First-principles data

Li1 N2 U1 in P3̄m1 | r2SCAN | calculated band gap: 0.72 eV
Co1 Fe1 Mn1 O6 Os1 in R3 | r2SCAN+U | volume: 10.6 Å³ per atom
Nb1 Ni1 Sn1 in P6₃/mmc, spin polarization neglected | r2SCAN | energy of formation: -0.16 eV per atom
Br5 Cs1 Tl4 in R3̄m | PBE | energy of formation: -1.02 eV per atom
Cl5 I3 Si3 in P1 | r2SCAN+D4 | density: 2.71 g/cm³
Ag1 Cs1 F5 in P4/nmm | r2SCAN+rVV10 | volume: 18.2 Å³ per atom
CsKCoO3 in P21/m | HSE06 | volume: 20.4 Å³ per atom
Ir1 Ni1 W1 in Ama2 | r2SCAN | energy of formation: -0.19 eV per atom
Pt5Ga2 in C2/m | PBE | density: 17.20 g/cm³ | energy above competing phases: 28 meV/atom | cohesive energy: 5.16 eV/atom | states at Fermi level: 0.49 per eV per atom
Al8 C3 N4 in R3̄m | r2SCAN | net moment: 0.00 μB per atom
Al1 Br6 Cs2 Rb1 in Fm3̄m | r2SCAN | electronic permittivity by r2SCAN: 2.85
N2 Sr1 Ti1 in R3̄m | r2SCAN | density: 5.33 g/cm³